Calculated properties

Crystal	Space group	System	Theory	Remark	E_form [eV]
PbGe11	P3m1	neutral missing Ge atom (v(Ge)) (site 3 of 11), Ge-rich environment, 48 atoms per supercell	DFT (r2SCAN)	-	0.24
GaAl5Sb6	Pm	neutral missing Al atom (v(Al)) (site 4 of 5), pure-element reservoirs, 24-atom supercell	DFT (PBEsol)	doubtful	2.29
CoAs2	P-1	neutral missing Co atom (v(Co)), Co-rich environment, 36 atoms per supercell	DFT (PBEsol)	-	3.03
sinoite (Si2N2O)	-	neutral O self-interstitial (O(i)), pure-element reservoirs, 30-atom supercell	PBE+D4	doubtful: it includes the strain energy of another functional's geometry	1.38
monoclinic GaAlO3	C2/m	neutral missing O atom (v(O)) (next to 1 Al and 3 Ga), pure-element reservoirs, 30-atom supercell	PBE+D3	doubtful: it includes the strain energy of another functional's geometry	5.83
GeSiCSn	P3m1	neutral missing Sn atom (v(Sn)) (site 1 of 3), pure-element reservoirs, 36-atom supercell	DFT (PBEsol)	-	3.90
NiAl3	Cmmm	neutral missing Ni atom (v(Ni)), Ni-rich environment, 48 atoms per supercell	PET-OMat-S (machine-learned potential)	-	1.44
ordered Zr0.5Ti1.5Te2P	-	neutral missing P atom (v(P)) (next to 4 Ti and 2 Zr) in a sheet, pure-element reservoirs, 20-atom supercell	DFT (PBEsol)	-	3.95
GaS	-	neutral antisite S on the Ga sublattice (S(Ga)) in a sheet, Ga-rich environment, 36 atoms per supercell	vdW-DF2	doubtful: it includes the strain energy of another functional's geometry	4.11
ordered In0.5Al0.5P0.75As0.25	P1	neutral missing As atom (v(As)), biaxially strained by +0.5% in the (001) plane (ordered-cell indices), supercell of 32 atoms, chemical potentials of the pure elements	MACE-MPA-0 (machine-learned potential)	-	2.57
wurtzite AlN	P63mc	neutral H interstitial, 48-atom cell, N-rich	PBE+D3	doubtful: it includes the strain energy of another functional's geometry	3.66
ordered Hf0.75Zr0.25O2	Pmm2	neutral missing O atom (v(O)) (site 6 of 6), pure-element reservoirs, 24-atom supercell	DFT (PBEsol)	doubtful: it includes the strain energy of another functional's geometry	6.23
PbSnTe2	Cmmm	neutral antisite Pb on the Sn sublattice (Pb(Sn)), in-plane biaxial strain of -1%, (110) orientation (pseudocubic {100}), 32-atom simulation cell, elemental phases as reference	PET-MAD-S 1.6 (machine-learned potential)	-	-0.43
Nb	I4/mmm	neutral N interstitial defect (N(i)), +1.5% biaxial (001) strain, 32-atom supercell, elemental reference states	r²SCAN+D3(BJ)	doubtful: it includes the strain energy of another functional's geometry	-2.96
BaAl2	Fd-3m	neutral C interstitial defect (C(i)), Al-rich environment, 24 atoms per supercell	DFT (PBEsol)	doubtful	1.15
hexagonal WO3	P6/mmm	neutral missing W atom (v(W)), W-rich environment, 24 atoms per supercell	DFT-LDA	doubtful: it includes the strain energy of another functional's geometry	16.64
CuAu-ordered GaSb0.5As0.5	-	neutral Sb self-interstitial (Sb(i)), pure-element reservoirs, 32-atom supercell	PET-OMat-S (machine-learned potential)	-	2.72
WMoCSi	P3m1	neutral missing W atom (v(W)), pure-element reservoirs, 36-atom supercell	DFT (PBEsol)	-	3.22
ordered Mg0.2Zn0.8O	R3m	neutral missing Zn atom (v(Zn)) (site 4 of 4), pure-element reservoirs, 30-atom supercell	DFT (PBE)	-	5.39
2H-TaSe2	-	neutral missing Ta atom (v(Ta)), Ta-rich environment, 24 atoms per supercell	PBE+D3(BJ)	-	4.06
TiIrSi2	Pmc21	neutral Ir vacancy, 32-atom cell, from the pure elements	DFT (r2SCAN)	-	1.78
rock-salt HfN	-	neutral missing N atom (v(N)), N-rich environment, 32 atoms per supercell	TPSS	doubtful: it includes the strain energy of another functional's geometry	3.30
ordered W0.75Mo0.25Te2	Pmm2	neutral missing W atom (v(W)) (site 2 of 3), pure-element reservoirs, 24-atom supercell	rev-vdW-DF2	-	2.37
HfTa2ZrSi4	Pmm2	neutral Hf vacancy, 32-atom cell, from the pure elements	PET-OMAD-S (machine-learned potential)	-	2.46